Computed values

formula, functional, remark, result
"amorphous HfO2/crystalline MoW interface, interfacial oxygen 4.5 nm⁻²", DFT (r2SCAN), a learned potential made the glass, work function of the separated electrode 5.170 eV; unrelaxed Wad 2.595 J m⁻²
HfZn2/4H-SiC(000-1) interface, DFT (r2SCAN), -, interfacial energy per unit area (γ_int) 1.18 J m⁻²
amorphous ZrO2/Ir3Co interface, DFT (r2SCAN), a learned potential made the glass; this method failed a lab check: effective work function on HfO₂, metal gate effective work function 4.839 eV
LaPt5/Ge(111) interface, r2SCAN with HSE06 band edges, this method failed its lab check, n-type SBH 0.66 eV; p-type SBH 0.00 eV
ZrN(100) (Fm-3m)/CaSc2O4(001) (Pnma) stack, r2SCAN+rVV10 with HSE06 band edges, this method failed a lab check: a barrier's change between two metals on one substrate, n-type SBH 0.43 eV; p-type SBH 4.76 eV
TlBr(110) (Pm-3m) on top of InSe(0001) (R3m), r2SCAN+rVV10, -, ideal work of separation 0.25 J m⁻²; closest atomic contact across the interface 3.46 Å; potential step due to the interface dipole 0.06 eV
Fe3Si(110) (Fm-3m) on top of Tb2O2Te(103) (I4/mmm), r2SCAN+rVV10, -, closest atomic contact across the interface 2.00 Å; potential step due to the interface dipole 1.75 eV
amorphous Lu2O3/Ga2AsSb insulator-semiconductor interface, DFT (r2SCAN), a learned potential made the glass; this method failed its lab check, volumetric mass density of the gate dielectric 9.266 g/cm^3; high-frequency dielectric constant of the insulator 3.665